First-principles data

Zn3CuRh2 in Cmmm, No. 65 was studied in HSE06 hybrid DFT, where its formation energy from the elements equals -0.49 eV per atom.

SnAuSb in Pmn2_1, No. 31 was studied in r2SCAN meta-GGA, where its formation energy from the elements equals -0.10 eV per atom.

Within r2SCAN meta-GGA, CaO in Cmcm is found to have a formation energy from the elements of -3.12 eV per atom. In the lab, CaO (cubic, Fm-3m) shows a formation enthalpy of -635.1 kJ/mol (298 K).

Co6Ti4ScLu in I4/mmm, No. 139 was studied in rMS-RPBEl (remark: doubtful: it includes the strain energy of another functional's geometry), where its formation energy from the elements equals -0.44 eV per atom.

Within GGA-PBEsol, TiY2CaO6 in R3, No. 146 is found to have a formation energy from the elements of -3.38 eV per atom.

Within MACE-MPA-0 (machine-learned potential), HgMg2O3 in P-6m2, No. 187 is found to have a formation energy from the elements of -1.79 eV per atom.

Nb3Zr3N4 in R32, No. 155 was studied in HSE06 hybrid DFT, where its formation energy from the elements equals -1.34 eV per atom.

Within r2SCAN meta-GGA, In2At3 in I4_1/amd, No. 141 is found to have a formation energy from the elements of -0.55 eV per atom.

Mg5SeTe4 in I-4m2, No. 119 was studied in MACE-MPA-0 (machine-learned potential), where its formation energy from the elements equals -0.96 eV per atom.

SnLiKS2 in C2/m, No. 12 was studied in optB88-vdW, where its formation energy from the elements equals -1.13 eV per atom.

Within GGA-PBEsol, Sn2Cd2PSb3 in C2, No. 5 is found to have a formation energy from the elements of 0.00 eV per atom.

Within HSE06 hybrid DFT, LiScSSe in P3m1 is found to have a formation energy from the elements of -1.86 eV per atom.

Within TM, Sn5S4Se in I4/mmm (remark: doubtful: it includes the strain energy of another functional's geometry) is found to have a formation energy from the elements of -0.47 eV per atom.

AlZr2Hf in P4/mmm, No. 123 was studied in r2SCAN meta-GGA, where its formation energy from the elements equals -0.29 eV per atom.

MoPtAl2 in P4/mmm was studied in TM, where its formation energy from the elements equals -0.55 eV per atom.

BiRbSTe in R3m, No. 160 was studied in HSE06 hybrid DFT, where its formation energy from the elements equals -0.73 eV per atom.

Within MACE-MPA-0 (machine-learned potential), In5P3As2 in C2, No. 5 is found to have a formation energy from the elements of -0.24 eV per atom.

AlTa in I4_1/amd, No. 141 was studied in optB86b-vdW, where its formation energy from the elements equals -0.17 eV per atom. When AlTa (phase not stated) is measured, the formation enthalpy is -19.2 kcal/mol (298 K).

Within GGA-PBEsol, VTiWSi6 in P2 is found to have a formation energy from the elements of -0.57 eV per atom.

Within r2SCAN meta-GGA, YTiB4 in Immm is found to have a formation energy from the elements of -0.74 eV per atom.

Within OFR2, IrTiGe in P-6m2, No. 187 is found to have a formation energy from the elements of -0.72 eV per atom.

AlIn4AsSb4 in R3m, No. 160 was studied in PET-MAD-S 1.6+D3(BJ) (machine-learned potential), where its formation energy from the elements equals -0.22 eV per atom.

Pt3Se8 in R-3, No. 148 was studied in r2SCAN-L, where its formation energy from the elements equals -0.19 eV per atom.

Co2FeVTa2 in C2/m, No. 12 was studied in rVV10 (remark: doubtful: it includes the strain energy of another functional's geometry), where its formation energy from the elements equals -0.26 eV per atom.